| formula | case | theory | remark | result |
|---|---|---|---|---|
| the aqueous cleavage of the Si-O bond of Si(OH)F2-OSiH3 (a cluster model of SiO2) by water | 3 further explicit waters, in pure water, associative path | ωB97M-V/SMD//B3LYP-D4 | this method missed its lab check | Gibbs energy barrier at 25 °C (largest rise from the reactants or any minimum reached first) 41.1 kJ/mol; log10 of the Eyring rate per bond in s⁻¹ (25 °C, in pure water) 5.6 |
| aqueous cleavage of the Si-Ge bond of Si(OSiH3)3-GeH3 (a cluster model of SiGe under its native oxide) by HF | 3 added explicit waters, c(etchant) = 1 mol/L, along the associative path | LC-ωPBE-D3(BJ)/SMD//B3LYP-D4 | this method missed its lab check; ωB97M-V's barriers for Ge and SiGe are far above those from measured etch rates | Gibbs energy barrier at 25 °C (largest rise from the reactants or any minimum reached first) 94.7 kJ/mol; log10 of the Eyring rate per bond in s⁻¹ (25 °C, 1 mol/L of etchant) -3.8 |
| oxidation of the Si–H bond in SiH3-H by peracetic acid in aqueous solution | one-step oxidation pathway at c_etchant = 1 M, model with 3 additional explicit H₂O | LC-ωPBE-D3(BJ)/SMD//B3LYP-D4 | this method missed its lab check | Gibbs energy barrier at 25 °C (largest rise from the reactants or any minimum reached first) 151.7 kJ/mol; log10 of the Eyring rate per bond in s⁻¹ (25 °C, 1 mol/L of etchant) -13.8 |
| aqueous cleavage of the Si-H bond of Si(BH3⁻)(SiH3)(OH)-H (a cluster model of silicon with boron) by OH⁻ | 3 added explicit waters, c(etchant) = 1 mol/L, along the associative path | DLPNO-CCSD(T)/CBS//B3LYP-D4 plus ωB97M-V/SMD solvation | this method missed its lab check; continuum solvation is poor at so high a charge | Gibbs energy barrier at 25 °C (largest rise from the reactants or any minimum reached first) 85.5 kJ/mol; log10 of the Eyring rate per bond in s⁻¹ (25 °C, 1 mol/L of etchant) -2.2 |
| Si–N bond cleavage by HF together with H3O⁺ in the silicon nitride cluster model Si(NHSiH3)2(NH2)-NH2 in aqueous solution | 3 further explicit waters, etchant at 1 mol/L, its parts already together, a second alternative to the lowest path found, associative path | DLPNO-CCSD(T)/CBS//B3LYP-D4 plus ωB97M-V/SMD solvation | this method missed its lab check; rough, as a constrained structure stands in for a saddle; ωB97M-V's Si-N barriers are far below those from measured etch rates | Gibbs energy barrier at 25 °C (largest rise from the reactants or any minimum reached first) 38.2 kJ/mol |
| AcOOH-mediated oxidation of the silicon model compound SiH2(OH)–SiH2F at its Si–Si bond in water | stepwise oxidative pathway, 1 M etchant, 3 added explicit waters | r2SCAN-D4/SMD//B3LYP-D4 | this method missed its lab check | Gibbs energy barrier at 25 °C (largest rise from the reactants or any minimum reached first) 21.8 kJ/mol; log10 of the Eyring rate per bond in s⁻¹ (25 °C, 1 mol/L of etchant) 9.0 |
| HF2⁻-mediated Hf–O bond breaking with NH4⁺ participation in the HfO2 model compound Hf(OH)3-OHf(OH)3 in water | 3 more waters included explicitly, 1 mol dm⁻³ etchant with its components already associated, metal first takes up the new ligand | r2SCAN-D4/SMD//B3LYP-D4 | this method missed its lab check; the metal has fewer neighbors than in many solids, so may react far more easily than its film; the metal may hold too few waters; ωB97M-V's barriers on metals are below measured ones; forms with a further bridge, which can be much lower, were left out | Gibbs energy barrier at 25 °C (largest rise from the reactants or any minimum reached first, even off the path) 79.3 kJ/mol; log10 of the Eyring rate per bond in s⁻¹ (25 °C, 1 mol/L of preassociated etchant) -1.1 |
| the aqueous cleavage of the Hf-O bond of Hf(OH)3-OHf(OH)3 (a cluster model of HfO2) by acid hydrolysis with H3O⁺ | no further explicit waters, etchant at 1 mol/L, hydrolysis | LC-ωPBE-D3(BJ)/SMD//B3LYP-D4 | this method missed its lab check; the metal has fewer neighbors than in many solids, so may react far more easily than its film; the metal may hold too few waters; with so few waters the separated reactants lie too high, so the etchant seems too reactive; ωB97M-V's barriers on metals are below measured ones; forms with a further bridge, which can be much lower, were left out | Gibbs energy barrier at 25 °C (largest rise from the reactants or any minimum reached first) 63.3 kJ/mol; log10 of the Eyring rate per bond in s⁻¹ (25 °C, 1 mol/L of etchant) 1.7 |
| aqueous cleavage of the Si-Si bond of Si(BH3⁻)(SiH3)(OH)-SiH3 (a cluster model of silicon with boron) by HF | with 3 extra explicit water molecules and 1 M etchant, via an associative route other than the lowest route identified | r2SCAN-D4/SMD//B3LYP-D4 | this method missed its lab check | Gibbs energy barrier at 25 °C (largest rise from the reactants or any minimum reached first) 99.2 kJ/mol |
| the aqueous cleavage of the B-N bond of B(OH)2-NHSiH3 (a cluster model of SiBN) by OH⁻ | 3 further explicit waters, etchant at 1 mol/L, associative path | ωB97M-V/C-PCM//B3LYP-D4 | this method missed its lab check | Gibbs energy barrier at 25 °C (largest rise from the reactants or any minimum reached first) 59.4 kJ/mol; log10 of the Eyring rate per bond in s⁻¹ (25 °C, 1 mol/L of etchant) 2.4 |
| the aqueous cleavage of the Si-N bond of Si(NH2)2F-NHSiH3 (a cluster model of silicon nitride) by F⁻ | 2 further explicit waters, etchant at 1 mol/L, a second alternative to the lowest path found, associative path | DLPNO-CCSD(T)/CBS//B3LYP-D4 plus ωB97M-V/SMD solvation | this method missed its lab check; ωB97M-V's Si-N barriers are far below those from measured etch rates | Gibbs energy barrier at 25 °C (largest rise from the reactants or any minimum reached first) 75.2 kJ/mol |
| oxidation of the Si-Si linkage in Si(SiH3)(OH)F-SiH3 (a molecular model of silicon) in aqueous media with H2O2 as the oxidant | stepwise oxidative pathway, 1 M etchant, 3 added explicit waters | PBE0-D3(BJ)/SMD//B3LYP-D4 | this method missed its lab check | Gibbs energy barrier at 25 °C (largest rise from the reactants or any minimum reached first) 75.3 kJ/mol; log10 of the Eyring rate per bond in s⁻¹ (25 °C, 1 mol/L of etchant) -0.4 |
| Hf–N bond cleavage in Hf(OH)3-NHHf(OH)3 (a cluster model of an oxidized hafnium nitride surface) by OH⁻ in aqueous solution | microsolvated by 3 additional H2O, c(etchant) = 1 mol/L, bond hydrolysis | ωB97M-V/SMD//B3LYP-D4 | this method missed its lab check; the metal has fewer neighbors than in many solids, so may react far more easily than its film; the metal may hold too few waters; ωB97M-V's barriers on metals are below measured ones; forms with a further bridge, which can be much lower, were left out | Gibbs energy barrier at 25 °C (largest rise from the reactants or any minimum reached first) 47.5 kJ/mol; log10 of the Eyring rate per bond in s⁻¹ (25 °C, 1 mol/L of etchant) 4.5 |
| aqueous cleavage of the Sn-O bond of Sn(CH3)(OH)2-OSn(OH)2CH3 (a cluster model of a tin-oxo resist) by acetic acid | microsolvated by 3 additional H2O, etchant at 1 M, associative route (new group binds the metal first), not the lowest identified | PBE0-D3(BJ)/SMD//B3LYP-D4 | this method missed its lab check; rough, as a constrained structure stands in for a saddle; the metal has fewer neighbors than in many solids, so may react far more easily than its film; the metal may hold too few waters; ωB97M-V's barriers on metals are below measured ones; forms with a further bridge, which can be much lower, were left out | Gibbs energy barrier at 25 °C (largest rise from the reactants or any minimum reached first) 28.9 kJ/mol |
| aqueous cleavage of the Si-H bond of Si(OH)-H on an edge of a ten-atom cage cut from silicon and capped with H, as on a (100) face (a cluster model of silicon) by HF | with 3 extra explicit water molecules and 1 M etchant, via an associative route other than the lowest route identified | PBE0-D3(BJ)/SMD//B3LYP-D4 | this method missed its lab check | Gibbs energy barrier at 25 °C (largest rise from the reactants or any minimum reached first) 71.7 kJ/mol |
| aqueous cleavage of the Si-Cl bond of Si(OSiH3)3-Cl (a cluster model of SiO2 with leftover Cl) by HF | extra explicit H2O: 3, etchant: 1 mol/L, pathway: direct, no adduct | LC-ωPBE-D3(BJ)/SMD//B3LYP-D4 | this method missed its lab check | Gibbs energy barrier at 25 °C (largest rise from the reactants or any minimum reached first) 55.2 kJ/mol; log10 of the Eyring rate per bond in s⁻¹ (25 °C, 1 mol/L of etchant) 3.1 |
| aqueous cleavage of the B-O bond of B(OH)2-OSi(OH)3 (a cluster model of borosilicate glass) by HF with acetic acid | associative route in 1 M pre-associated etchant with 3 extra explicit solvent waters | PBE0-D3(BJ)/SMD//B3LYP-D4 | this method missed its lab check | Gibbs energy barrier at 25 °C (largest rise from the reactants or any minimum reached first) 40.6 kJ/mol; log10 of the Eyring rate per bond in s⁻¹ (25 °C, 1 mol/L of preassociated etchant) 5.7 |
| the aqueous cleavage of the Si-N bond of Si(CH3)3-NHSiH3 (a cluster model of SiCN) by OH⁻ | 3 further explicit waters, etchant at 1 mol/L, associative path | ωB97M-V/C-PCM//B3LYP-D4 | this method missed its lab check; ωB97M-V's Si-N barriers are far below those from measured etch rates | Gibbs energy barrier at 25 °C (largest rise from the reactants or any minimum reached first) 95.0 kJ/mol; log10 of the Eyring rate per bond in s⁻¹ (25 °C, 1 mol/L of etchant) -3.9 |
| the aqueous oxidation of the Si-Si bond of Si(OH)3-SiH3 (a cluster model of silicon) by H2O2 | 6 further explicit waters, etchant at 1 mol/L, multistep oxidation | ωB97M-V/SMD//B3LYP-D4 | this method missed its lab check | Gibbs energy barrier at 25 °C (largest rise from the reactants or any minimum reached first) 94.5 kJ/mol; log10 of the Eyring rate per bond in s⁻¹ (25 °C, 1 mol/L of etchant) -3.8; log10 of the second-order Eyring rate constant per bond in L mol⁻¹ s⁻¹ (25 °C, dilute limit) -3.8 |
| aqueous scission of the gallium–oxygen bond in Ga(OH)F(H2O)-OGa(OH)2(H2O) (a molecular model for Ga2O3) by HF in the presence of H3O⁺ | 1 M preassembled etchant plus 3 more explicit water molecules, initial binding of the incoming ligand at the metal, not the lowest channel identified | LC-ωPBE-D3(BJ)/SMD//B3LYP-D4 | this method missed its lab check; the metal has fewer neighbors than in many solids, so may react far more easily than its film; the metal may hold too few waters; ωB97M-V's barriers on metals are below measured ones; forms with a further bridge, which can be much lower, were left out | Gibbs energy barrier at 25 °C (largest rise from the reactants or any minimum reached first) 47.6 kJ/mol |
| aqueous cleavage of the Si-N bond of Si(NH2)2F-NHSiH3 (a cluster model of silicon nitride) by H2O2 (keeping its O-O bond) | with 3 extra explicit water molecules and 1 M etchant, via an associative route other than the lowest route identified | r2SCAN-D4/SMD//B3LYP-D4 | this method missed its lab check; a structure keeps a stray imaginary mode; ωB97M-V's Si-N barriers are far below those from measured etch rates | Gibbs energy barrier at 25 °C (largest rise from the reactants or any minimum reached first) 40.0 kJ/mol |
| silicon–fluorine bond scission in Si(OH)F2-F on reaction with OH⁻ under aqueous conditions | with 3 extra explicit water molecules and 1 M etchant, via an associative route other than the lowest route identified | LC-ωPBE-D3(BJ)/SMD//B3LYP-D4 | this method missed its lab check | Gibbs energy barrier at 25 °C (largest rise from the reactants or any minimum reached first) 48.7 kJ/mol |
| reaction in which HOCl oxidises the Ge–Ge bond of the germanium model fragment GeH2(GeH3)-GeH3 in an aqueous medium | one-step oxidation pathway at c_etchant = 1 M, model with 3 additional explicit H₂O | ωB97M-V/SMD//B3LYP-D4 | this method missed its lab check; B3LYP-D4 and ωB97M-V disagree, so the saddle may be misplaced; ωB97M-V's barriers for Ge and SiGe are far above those from measured etch rates | Gibbs energy barrier at 25 °C (largest rise from the reactants or any minimum reached first) 145.7 kJ/mol; log10 of the Eyring rate per bond in s⁻¹ (25 °C, 1 mol/L of etchant) -12.7; log10 of the second-order Eyring rate constant per bond in L mol⁻¹ s⁻¹ (25 °C, dilute limit) -12.7 |
| aqueous Si(NH2)3-N(CH3)2 + OH⁻ reaction (Si–N cleavage, SiCN cluster model) | 3 added explicit waters, c(etchant) = 1 mol/L, along the associative path | PBE0-D3(BJ)/SMD//B3LYP-D4 | this method missed its lab check; ωB97M-V's Si-N barriers are far below those from measured etch rates | Gibbs energy barrier at 25 °C (largest rise from the reactants or any minimum reached first) 69.9 kJ/mol; log10 of the Eyring rate per bond in s⁻¹ (25 °C, 1 mol/L of etchant) 0.5 |
| aqueous-phase scission by HF of the Ga–O linkage in the [Ga(OH)3–OSi(OH)3]⁻ cluster representing a silicate of gallium | 3 added explicit waters, c(etchant) = 1 mol/L, via initial addition of the new group to the metal | ωB97M-V/C-PCM//B3LYP-D4 | this method missed its lab check; the metal has fewer neighbors than in many solids, so may react far more easily than its film; the metal may hold too few waters; ωB97M-V's barriers on metals are below measured ones; forms with a further bridge, which can be much lower, were left out | Gibbs energy barrier at 25 °C (largest rise from the reactants or any minimum reached first) 55.2 kJ/mol; log10 of the Eyring rate per bond in s⁻¹ (25 °C, 1 mol/L of etchant) 3.1 |
| acid hydrolysis of the Si–N bond in the silicon nitride cluster model Si(NH2)F2-NH2 by H3O⁺ in aqueous solution | extra explicit H2O: 3, etchant: 1 M, path: second alternative to the lowest found, mechanism: associative | DLPNO-CCSD(T)/CBS//B3LYP-D4 plus ωB97M-V/SMD solvation | this method missed its lab check; ωB97M-V's Si-N barriers are far below those from measured etch rates | Gibbs energy barrier at 25 °C (largest rise from the reactants or any minimum reached first) 67.6 kJ/mol |
| the aqueous cleavage of the Si-O bond of Si(OSi(OH)3)2(OH)-OSi(OH)3 (a cluster model of SiO2) by OH⁻ | 3 further explicit waters, etchant at 1 mol/L, associative path | ωB97M-V/C-PCM//B3LYP-D4 | this method missed its lab check | Gibbs energy barrier at 25 °C (largest rise from the reactants or any minimum reached first) 62.6 kJ/mol; log10 of the Eyring rate per bond in s⁻¹ (25 °C, 1 mol/L of etchant) 1.8 |
| aqueous-phase silicon–nitrogen bond hydrolysis assisted by H2SO4 in silicon nitride modeled as the Si(NH2)3-NHSiH3 cluster | associative route in 1 M pre-associated etchant with 3 extra explicit solvent waters | LC-ωPBE-D3(BJ)/SMD//B3LYP-D4 | this method missed its lab check; probably overstates the barrier, as another protonated group would leave first; another path, with a much lower barrier, may be taken instead; ωB97M-V's Si-N barriers are far below those from measured etch rates | Gibbs energy barrier at 25 °C (largest rise from the reactants or any minimum reached first) 40.6 kJ/mol; log10 of the Eyring rate per bond in s⁻¹ (25 °C, 1 mol/L of preassociated etchant) 5.7 |
| aqueous Ti(OH)3-OTi(OH)3 + HCl reaction (Ti–O cleavage, TiO2 cluster model) | 3 more waters included explicitly, 1 mol dm⁻³ etchant with its components already associated, metal first takes up the new ligand | ωB97M-V/C-PCM//B3LYP-D4 | this method missed its lab check; the metal has fewer neighbors than in many solids, so may react far more easily than its film; the metal may hold too few waters; ωB97M-V's barriers on metals are below measured ones; forms with a further bridge, which can be much lower, were left out | Gibbs energy barrier at 25 °C (largest rise from the reactants or any minimum reached first) 54.7 kJ/mol; log10 of the Eyring rate per bond in s⁻¹ (25 °C, 1 mol/L of preassociated etchant) 3.2 |
| Ge–H cleavage of GeH(GeH3)2-H by HF2⁻ (germanium cluster model, aqueous) | extra explicit H2O: 3, etchant: 1 mol/L, pathway: direct, no adduct | DLPNO-CCSD(T)/CBS//B3LYP-D4 plus ωB97M-V/SMD solvation | this method missed its lab check; ωB97M-V's barriers for Ge and SiGe are far above those from measured etch rates | Gibbs energy barrier at 25 °C (largest rise from the reactants or any minimum reached first) 154.1 kJ/mol; log10 of the Eyring rate per bond in s⁻¹ (25 °C, 1 mol/L of etchant) -14.2 |
| OH⁻-mediated Si–O bond breaking with N(CH3)4⁺ participation in the SiO2 model compound Si(OSiH3)F2-OSiH3 in water | associative route in 1 M pre-associated etchant with 3 extra explicit solvent waters | LC-ωPBE-D3(BJ)/SMD//B3LYP-D4 | this method missed its lab check | Gibbs energy barrier at 25 °C (largest rise from the reactants or any minimum reached first) 67.4 kJ/mol; log10 of the Eyring rate per bond in s⁻¹ (25 °C, 1 mol/L of preassociated etchant) 1.0 |
| aqueous-phase oxidation of Ge(SiH3)(OH)2-SiH3 (a model cluster for SiGe) with Cl2 at the Ge-Si bond | one-step oxidation pathway at c_etchant = 1 M, model with 3 additional explicit H₂O | ωB97M-V/C-PCM//B3LYP-D4 | this method missed its lab check; ωB97M-V's barriers for Ge and SiGe are far above those from measured etch rates | Gibbs energy barrier at 25 °C (largest rise from the reactants or any minimum reached first) 81.5 kJ/mol; log10 of the Eyring rate per bond in s⁻¹ (25 °C, 1 mol/L of etchant) -1.5 |